{"compound": "In2Ga6P6SbAs", "space_group": "P1", "method": "PBEsol", "formation energy from the elements [eV atom⁻¹]": -0.28}